crystal, space group, system, theory, result
HSY, P63/mmc, -, PBEsol, lowest optical phonon at the zone centre (negative if imaginary) 131.8 cm⁻¹
CaMg2N2O8, P-3, -, r2SCAN, lowest optical phonon at the zone centre (negative if imaginary) -155.8 cm⁻¹; mean electronic relative permittivity 2.567; long-wavelength refractive index (mean over directions) 1.602; birefringence (extraordinary less ordinary index) -0.003
Al5In, Pmmm, -, r2SCAN, lowest optical phonon at the zone centre (negative if imaginary) 59.45 cm⁻¹
LaNiCuGa, R3m, "+3% uniaxial strain along [1-100], other dimensions held", MACE-MPA-0 (machine-learned potential), lowest optical phonon at the zone centre (negative if imaginary) 68.13 cm⁻¹
Cl2INa, C2/c, ε_biax = +1% in the (001) plane, MACE-MPA-0 (machine-learned potential), lowest optical phonon at the zone centre (negative if imaginary) 33.80 cm⁻¹
Cu2Ga2SSe3, C2, pressure: 3 GPa, r2SCAN, lowest optical phonon at the zone centre (negative if imaginary) 64.09 cm⁻¹
AgTaCl6, R-3, "+1.5% biaxial strain in the (0001) plane, other dimensions held", PET-OMAD-S+D3(BJ) (machine-learned potential), lowest optical phonon at the zone centre (negative if imaginary) 50.95 cm⁻¹
L12 AgPt3, Pm-3m, uniaxial strain ε = -0.8% along [001], PBEsol, lowest optical phonon at the zone centre (negative if imaginary) 122.8 cm⁻¹
Cd2HgSTe2, Cm, -, PET-OMAD-S (machine-learned potential), lowest optical phonon at the zone centre (negative if imaginary) 22.73 cm⁻¹
Al4AsS3, I4/mmm, -, HSEsol, lowest optical phonon at the zone centre (negative if imaginary) 87.62 cm⁻¹
AuLuO, P4/nmm, -, r2SCAN, lowest optical phonon at the zone centre (negative if imaginary) 32.25 cm⁻¹
InLuMg2Y2, P-3m1, ε_biax = +1.5% in the (0001) plane, PBEsol, lowest optical phonon at the zone centre (negative if imaginary) 73.00 cm⁻¹
NiRuY2Zn, Imm2, ε_biax = -2% in the (001) plane, r2SCAN, lowest optical phonon at the zone centre (negative if imaginary) 92.71 cm⁻¹
MnTa5, P4/mmm, -, SevenNet-l3i5 (machine-learned potential), lowest optical phonon at the zone centre (negative if imaginary) 50.17 cm⁻¹
C4V3Zr, Pm-3m, same cell size and shape as TaV3C4, PET-OMAD-S (machine-learned potential), lowest optical phonon at the zone centre (negative if imaginary) 177.2 cm⁻¹
H4Lu2S2Sr, I4/mmm, uniaxial strain ε = -0.5% along [100], PBEsol, lowest optical phonon at the zone centre (negative if imaginary) 71.35 cm⁻¹